Computed values

Q: What does LAK + Landauer transport give for the Σ3 (111)[1-10] symmetric tilt grain boundary (coherent twin) in fcc Ag (remark: the same calculation in r2SCAN missed its lab check)?
A: The specific resistance is 0.00887 fΩ m², the mean electron reflection probability is 0.764 % and the Landauer conductance per unit cross-sectional area is 0.8614 ×10¹⁵ S/m².

Task: estimate the HSE06 on r2SCAN geometries result for a Zn atom (bonded to 5 O at 1.92 to 2.21 Å) in amorphous In-Ga-Zn-O (In:Ga:Zn = 3:1:1) (defect-free, quenched sample 4) (remark: such values missed their lab check; a learned potential made the glass).
Answer: ⁶⁷Zn NMR quadrupolar coupling parameter C_Q -26.8 MHz

Task: estimate the PBEsol ΔSCF on HSE06 geometries result for a Ga atom (bonded to 3 N at 2.02 to 2.06 Å and 1 Si at 2.62 Å; 1.6 Å from the defect's centre; 0.3 Å into the GaN from the interface at the Ga face (0001) of GaN) at an O vacancy (charge 0; 1.2 Å into the amorphous SiO2 from the interface at the Ga face (0001) of GaN) in a stack of GaN with SiO2 films on its polar faces (remark: atoms' shifts narrowly missed their lab check; one small model of the interface).
Answer: defect-induced shift in the Ga 2p binding energy of the same atom -0.16 eV, initial-state contribution to the Ga 2p core-level shift relative to the same atom without the defect 0.22 eV and Ga 2p chemical shift due to final-state effects, relative to the same atom in the defect-free system -0.38 eV

Q: What does HSE06-D3(BJ)//r2SCAN+rVV10 with a ωB97M-V cluster correction give for the etch step (*O)2SiF2 + HF(g) → (*O)SiF3 + *OH (HF breaking the Si-O back bond; once the site has reacted with 1 HF) on (101) face of low cristobalite (SiO2) bearing 4.9 F atoms per nm² (1.63 nm² cell) (remark: r2SCAN+rVV10 missed its lab check on barriers)?
A: The activation barrier relative to the adsorbed reactants is 1.16 eV, the transition state energy ETS referenced to the free reactants is 1.00 eV, the Ea,rev is 1.17 eV and the overall reaction barrier, taken as the greatest climb from any state to one after it is 1.16 eV.

Task: estimate the rev-vdW-DF2//r2SCAN+rVV10 result for the reaction RuCpEt(CO)2 → Ru(C5H5)Et(CO)* + CO (RuCpEt(CO)2 = dicarbonyl(cyclopentadienyl)(ethyl)ruthenium) on amorphous Si3N4 with surface densities of 4.3 NH2 and 4.3 NH per nm² (1.16 nm² cell) (remark: r2SCAN+rVV10 missed its lab check on barriers; an approximate top, which may be no true saddle; its edge-sharing tetrahedra may be unusually reactive; one patch of a glass that a learned potential made; the slab has a lower form).
Answer: activation energy from the adsorbed state 2.16 eV and ΔETS (vs. separated reactants) 1.45 eV

Q: What does LAK on r2SCAN geometries give for an In atom (neighbours O at 2.05, 2.11, 2.12, 2.12 and 2.32 Å; nearest metal Zn at 3.23 Å; 2.29 Å from the defect) at an O vacancy (charge +1; the missing O was bonded to 3 In and 1 Ga; nearest metals In at 2.1 Å, In at 2.3 Å, Ga at 2.7 Å, In at 2.8 Å and In at 3.6 Å) in amorphous phase of InGaZnO4 (270 K/ps quench) (remark: a learned potential made the glass; it may ionize in a larger cell; this form is never the stable one in HSE06)?
A: The s-orbital spin population in the atom's PAW sphere is 0.003 electrons, the atomic p spin population (PAW sphere) is 0.002 electrons and the d spin density integrated over the atom's PAW sphere is 0.003 electrons.

Task: estimate the transition-state theory on HSE06-D3(BJ)//r2SCAN+rVV10 result for the reaction O-H* + HfCl4 → O-HfCl3* + HCl on OH-terminated amorphous HfO2 (6.7 OH nm⁻²) (1.19 nm² cell, gas at 10 Pa) (remark: r2SCAN+rVV10 missed its lab check on sticking probabilities; one patch of a glass that a learned potential made).
Answer: Arrhenius activation energy of the reaction from the adsorbed state at 250 °C 1.15 eV, log10[k(250 °C)/s⁻¹] for the adsorbed precursor state reacting 1.4, log10 of the rate constant of the reverse reaction in s⁻¹ at 250 °C 10.2 and log10 γ (γ = reaction probability per collision) at 250 °C 0.0

Q: What does ωB97M-V//ωB97X-D3(BJ) give for the gas-phase dissociation GaPhCl2⁻ → GaPhCl + Cl⁻ (remark: not checked against measurements)?
A: The dissociation energy at 0 K is 2.10 eV.

Q: What does r2SCAN+rVV10 give for the reaction [C8H20NSi]* + HfCl4 → Cl* + [C8H20NSi]HfCl3* at a full inhibitor layer of butyl(dimethylamino)dimethylsilane (bound by SiMe2(nBu)(NMe2) → SiC8H20N* + ½ H2; 1.3 per nm²) on bare Cu(111) (1.48 nm² cell)?
A: The Bader charge of the reacting Cu atom at the transition state is 0.13 e, the Bader charge of the reacting N atom at the transition state is -1.44 e, the Bader charge of the reacting Hf atom at the transition state is 2.40 e and the Bader charge of the reacting Cl atom at the transition state is -0.67 e.

Task: estimate the r2SCAN meta-GGA result for S substituting for Si at the coincidence interface of tetragonal WSi2(110) with Si-terminated 3C-SiC(111) (one solute atom per 0.71 nm², matched at 4:9 surface cells, rotated by 0.2°, SiC strained by -1.7% and -2.5%) (remark: this method missed its lab check; an idealized interface, with no sites tried inside the SiC; includes a transfer of charge that parted faces wouldn't have).
Answer: Rice-Wang ΔW_sep per solute, solute retained on the cleaved SiC surface (< 0 embrittling) -0.91 eV and solute effect on work of separation, ΔW_sep per unit area, solute on the SiC cleavage surface -0.21 J/m²

Task: estimate the transition-state theory on HSE06-D3(BJ)//r2SCAN+rVV10 with a CCSD(T) cluster correction result for the reaction Si2H6(g) + H* → Si2H5* + H2(g) (exchange with a surface group; the molecule's Si atom gives one of its own H atoms to the leaving group, and takes the surface's) at a surface Si atom on H-passivated Si(111) (1.15 nm² cell) (remark: not checked against measurements).
Answer: log10 surface reaction rate constant (s⁻¹, from the adsorbed state, 800 °C) 3.2

Task: estimate the r2SCAN+rVV10 result for a pseudomorphic Os overlayer on bare TiN(111)-Ti.
Answer: pseudomorphic strain of the layer relative to its own hexagonal close-packed (0001) plane (positive when stretched) 9.4 %

Q: What does B3LYP-D4/C-PCM give for the third transition state in the aqueous cleavage of the Y-O bond of Y(OH)2(H2O)-OSi(OH)3 (a cluster model of a silicate of Y) by HF (3 further explicit waters, etchant at 1 mol/L, a path on which the metal first binds the new group; at this point: Y-O breaks)?
A: The r(Y–O_leaving) is 3.008 angstrom and the magnitude of the imaginary vibrational frequency is 48 cm-1.

Task: estimate the HSE06 + Boltzmann transport with a constant mean free path result for Hf3Ir5B2 (space group P4/mbm) (r2SCAN structure) (remark: not checked against measurements).
Answer: orbital MR (B ⊥ I, Bλ = 100 T nm, three-axis average) 0.92 %, orbital MR (B ⊥ I, Bλ = 1000 T nm, three-axis average) 65 %, longitudinal orbital MR (three-axis average, field × mean free path = 100 T nm) 0.50 % and longitudinal orbital MR (three-axis average, field × mean free path = 1000 T nm) 17 %

Task: estimate the HSE06 on r2SCAN geometries result for a Zn atom (neighbours O at 1.87, 1.90, 1.96 and 2.28 Å; nearest metal Zn at 3.01 Å; 2.19 Å from the defect) at an O vacancy (charge +2; the missing O was bonded to 1 In, 1 Ga and 1 Zn; nearest metals Zn at 2.2 Å, In at 2.2 Å, Ga at 2.3 Å, Zn at 3.3 Å and In at 3.4 Å) in amorphous In-Ga-Zn-O (In:Ga:Zn = 4:2:3) (remark: such values missed their lab check; a learned potential made the glass).
Answer: ⁶⁷Zn NMR quadrupolar coupling parameter C_Q 42.5 MHz and quadrupole asymmetry parameter η 0.53

Q: What does scalar-relativistic LDA give for the gallium–yttrium neutral-atom pair in isolation (lowest electronic state found, spin-unrestricted) (remark: unlike r2SCAN's)?
A: The net unpaired electron count at an internuclear distance of 0.9 Å is 0.00.